Relaxed structures from a DFT study of B on Ge's site next to interstitial O in SiGe (F-43m); an ordered alloy

They can include metastable forms, forms that only their symmetry keeps from distorting, and reference structures, such as a clean host or a free molecule. Many lattices were held, and may come from another functional. Learned potentials proposed many of the starting structures, and made any amorphous part.

A supercell with the defect (1 B, 31 Ge, 1 O and 32 Si atoms, charge -1), relaxed in r2SCAN:
65
Lattice="-0.0001 0 -11.0936 11.0935 0 0.0001 0 -11.0935 0" pbc="T T T"
Ge 2.769 -8.342 -11.081
Ge 11.08 -5.546 -11.082
Ge 5.552 -0.033 -11.088
Ge 8.296 -8.4 -11.032
Ge 11.01 -0.02 -11.035
Si 1.359 -9.717 -9.695
Si 4.176 -6.973 -9.69
Si 9.695 -6.949 -9.701
Si 6.903 -4.194 -9.737
Si 1.346 -4.131 -9.69
Si 4.131 -1.408 -9.729
Si 9.458 -1.33 -9.677
Si 7.017 -9.941 -9.623
B 8.163 -0.192 -8.476
Ge 5.515 -2.809 -8.352
Ge 11.006 -2.698 -8.356
Ge 5.609 -8.4 -8.345
Ge 0.055 -8.257 -8.295
Ge 2.786 -5.531 -8.328
Ge 8.315 -5.545 -8.325
Ge 2.772 -0.001 -8.32
O 9.031 -10.612 -7.602
Si 6.961 -1.33 -7.182
Si 4.166 -9.703 -6.937
Si 1.421 -6.885 -6.914
Si 6.939 -6.949 -6.945
Si 4.155 -4.158 -6.936
Si 9.695 -4.135 -6.945
Si 1.359 -1.365 -6.939
Si 9.883 -9.561 -6.756
Ge 5.558 -5.546 -5.56
Ge 2.764 -2.755 -5.564
Ge 8.284 -2.698 -5.634
Ge 5.604 -0.019 -5.63
Ge 2.796 -8.306 -5.538
Ge 8.345 -8.256 -5.49
Ge -0.001 -5.51 -5.547
Ge 0.099 -11.054 -5.448
Si 6.945 -9.716 -4.187
Si 4.181 -6.925 -4.154
Si 1.389 -4.136 -4.157
Si 6.95 -4.131 -4.201
Si 4.18 -1.368 -4.198
Si 9.701 -1.365 -4.188
Si 1.459 -9.679 -4.088
Si 9.726 -6.884 -4.124
Ge 0.008 -8.306 -2.75
Ge 5.559 -8.342 -2.777
Ge 2.77 -5.546 -2.777
Ge 8.312 -5.53 -2.76
Ge 5.532 -2.783 -2.807
Ge 11.076 -2.755 -2.782
Ge 8.32 -0.001 -2.775
Ge 2.811 -0.008 -2.735
Si 4.185 -9.719 -1.362
Si 9.703 -9.703 -1.381
Si 6.95 -6.973 -1.37
Si 1.393 -6.926 -1.366
Si 4.153 -4.164 -1.393
Si 9.704 -4.158 -1.391
Si 1.348 -1.368 -1.366
Si 6.912 -1.407 -1.416
Ge 5.528 -5.588 -0.018
Ge 2.739 -2.784 -0.014
Ge 8.288 -2.808 -0.031

A supercell with the defect (1 B, 31 Ge, 1 O and 32 Si atoms, charge -1), relaxed in HSE06:
65
Lattice="-0.0001 0 -11.0936 11.0935 0 0.0001 0 -11.0935 0" pbc="T T T"
Ge 2.77 -8.342 -11.081
Ge 11.08 -5.548 -11.082
Ge 8.295 -8.404 -11.029
Ge 11.01 -0.022 -11.031
Si 1.361 -9.716 -9.696
Si 4.178 -6.975 -9.689
Si 9.695 -6.95 -9.702
Si 6.905 -4.194 -9.735
Si 1.346 -4.133 -9.691
Si 4.131 -1.408 -9.728
Si 9.457 -1.326 -9.669
Si 7.012 -9.947 -9.628
B 8.16 -0.186 -8.48
Ge 11.007 -2.701 -8.355
Ge 5.611 -8.404 -8.345
Ge 0.061 -8.253 -8.295
Ge 2.789 -5.531 -8.328
Ge 8.317 -5.547 -8.324
Ge 5.52 -2.806 -8.35
Ge 2.773 -0.002 -8.32
O 9.011 -10.57 -7.625
Si 6.97 -1.326 -7.184
Si 4.167 -9.705 -6.937
Si 6.939 -6.95 -6.945
Si 1.426 -6.883 -6.912
Si 4.157 -4.157 -6.935
Si 9.696 -4.137 -6.943
Si 1.359 -1.367 -6.939
Si 9.878 -9.555 -6.762
Ge 5.558 -5.549 -5.56
Ge 2.766 -2.756 -5.562
Ge 8.284 -2.701 -5.633
Ge 5.608 -0.022 -5.63
Ge 0.091 -11.055 -5.456
Ge 2.797 -8.31 -5.538
Ge 8.345 -8.252 -5.485
Ge 0.001 -5.512 -5.545
Si 6.945 -9.716 -4.186
Si 4.18 -6.927 -4.154
Si 1.39 -4.136 -4.157
Si 6.949 -4.133 -4.201
Si 4.181 -1.368 -4.198
Si 9.7 -1.368 -4.187
Si 1.453 -9.682 -4.093
Si 9.728 -6.882 -4.12
Ge 5.559 -8.342 -2.776
Ge 2.771 -5.547 -2.776
Ge 8.311 -5.53 -2.757
Ge 5.534 -2.785 -2.806
Ge 11.078 -2.756 -2.78
Ge 8.321 -0.002 -2.774
Ge 0.009 -8.31 -2.749
Ge 2.808 -0.008 -2.738
Si 4.181 -9.718 -1.366
Si 9.703 -9.705 -1.379
Si 6.95 -6.975 -1.368
Si 1.393 -6.926 -1.367
Si 4.154 -4.165 -1.392
Si 9.705 -4.156 -1.389
Si 1.348 -1.368 -1.365
Si 6.912 -1.408 -1.416
Ge 5.531 -5.589 -0.015
Ge 2.74 -2.785 -0.013
Ge 8.29 -2.805 -0.026
Ge 5.547 -0.034 0

A supercell with the defect (1 B, 31 Ge, 1 O and 32 Si atoms, charge -1), relaxed in PBEsol:
65
Lattice="-0.0001 0 -11.0936 11.0935 0 0.0001 0 -11.0935 0" pbc="T T T"
Ge 2.768 -8.343 -11.082
Ge 11.081 -5.545 -11.082
Ge 5.558 -0.035 -11.082
Ge 8.293 -8.403 -11.028
Ge 11.006 -0.021 -11.032
Si 1.358 -9.718 -9.697
Si 4.175 -6.977 -9.688
Si 9.692 -6.947 -9.705
Si 6.901 -4.198 -9.739
Si 1.343 -4.127 -9.69
Si 4.13 -1.408 -9.729
Si 9.446 -1.325 -9.679
Si 7.028 -9.949 -9.612
B 8.169 -0.192 -8.469
Ge 5.512 -2.814 -8.354
Ge 11.001 -2.691 -8.362
Ge 5.612 -8.403 -8.347
Ge 0.054 -8.255 -8.3
Ge 2.784 -5.531 -8.33
Ge 8.315 -5.544 -8.325
Ge 2.773 0 -8.319
O 9.052 -10.65 -7.582
Si 6.96 -1.326 -7.194
Si 4.166 -9.701 -6.937
Si 1.418 -6.883 -6.914
Si 6.935 -6.947 -6.947
Si 4.152 -4.159 -6.934
Si 9.692 -4.129 -6.948
Si 1.357 -1.364 -6.94
Si 9.893 -9.557 -6.746
Ge 5.558 -5.545 -5.559
Ge 2.763 -2.753 -5.564
Ge 8.278 -2.691 -5.639
Ge 5.608 -0.021 -5.634
Ge 2.795 -8.305 -5.54
Ge 8.34 -8.254 -5.492
Ge 11.09 -5.505 -5.549
Ge 0.108 -11.054 -5.439
Si 6.944 -9.718 -4.188
Si 4.18 -6.925 -4.154
Si 1.389 -4.134 -4.158
Si 6.95 -4.127 -4.203
Si 4.181 -1.365 -4.201
Si 9.7 -1.364 -4.19
Si 1.467 -9.674 -4.08
Si 9.726 -6.882 -4.127
Ge 0.007 -8.305 -2.751
Ge 5.558 -8.343 -2.779
Ge 2.769 -5.545 -2.777
Ge 8.31 -5.53 -2.762
Ge 5.53 -2.783 -2.808
Ge 11.076 -2.753 -2.784
Ge 8.321 0 -2.774
Ge 2.817 -0.008 -2.729
Si 4.191 -9.719 -1.356
Si 9.703 -9.701 -1.381
Si 6.951 -6.977 -1.371
Si 1.393 -6.925 -1.366
Si 4.154 -4.164 -1.393
Si 9.706 -4.158 -1.394
Si 1.346 -1.365 -1.366
Si 6.912 -1.408 -1.417
Ge 5.526 -5.593 -0.02
Ge 2.738 -2.783 -0.016
Ge 8.287 -2.813 -0.034

A supercell with the defect (1 B, 31 Ge, 1 O and 32 Si atoms, charge -1), relaxed in RPBE:
65
Lattice="-0.0001 0 -11.0936 11.0935 0 0.0001 0 -11.0935 0" pbc="T T T"
Ge 2.767 -8.343 -11.082
Ge 11.08 -5.545 -11.082
Ge 5.56 -0.033 -11.08
Ge 8.292 -8.404 -11.027
Ge 11.004 -0.023 -11.032
Si 1.357 -9.719 -9.697
Si 4.175 -6.977 -9.688
Si 9.692 -6.946 -9.706
Si 6.9 -4.199 -9.74
Si 1.343 -4.127 -9.689
Si 4.129 -1.407 -9.729
Si 9.444 -1.326 -9.68
Si 7.031 -9.949 -9.609
B 8.165 -0.197 -8.474
Ge 5.51 -2.814 -8.355
Ge 10.999 -2.69 -8.363
Ge 5.613 -8.404 -8.348
Ge 0.054 -8.253 -8.302
Ge 2.784 -5.53 -8.33
Ge 8.315 -5.543 -8.325
Ge 2.772 0 -8.32
O 9.059 -10.661 -7.574
Si 6.959 -1.327 -7.197
Si 4.166 -9.701 -6.937
Si 1.419 -6.882 -6.914
Si 6.935 -6.947 -6.948
Si 4.152 -4.159 -6.933
Si 9.693 -4.129 -6.947
Si 1.355 -1.364 -6.941
Si 9.894 -9.555 -6.745
Ge 5.558 -5.545 -5.559
Ge 2.762 -2.752 -5.565
Ge 8.276 -2.69 -5.641
Ge 5.608 -0.023 -5.636
Ge 2.796 -8.304 -5.54
Ge 8.339 -8.252 -5.492
Ge 11.09 -5.505 -5.55
Ge 0.111 -11.052 -5.436
Si 6.943 -9.719 -4.19
Si 4.181 -6.924 -4.154
Si 1.389 -4.134 -4.158
Si 6.951 -4.127 -4.204
Si 4.181 -1.365 -4.202
Si 9.699 -1.364 -4.191
Si 1.47 -9.674 -4.076
Si 9.726 -6.881 -4.126
Ge 0.007 -8.304 -2.75
Ge 5.559 -8.343 -2.779
Ge 2.769 -5.545 -2.778
Ge 8.309 -5.53 -2.761
Ge 5.53 -2.783 -2.809
Ge 11.075 -2.752 -2.785
Ge 8.321 0 -2.775
Ge 2.82 -0.009 -2.726
Si 4.193 -9.717 -1.354
Si 9.703 -9.701 -1.381
Si 6.952 -6.977 -1.371
Si 1.393 -6.924 -1.366
Si 4.154 -4.163 -1.393
Si 9.707 -4.158 -1.394
Si 1.345 -1.365 -1.366
Si 6.911 -1.407 -1.418
Ge 5.526 -5.594 -0.021
Ge 2.737 -2.783 -0.016
Ge 8.285 -2.813 -0.035
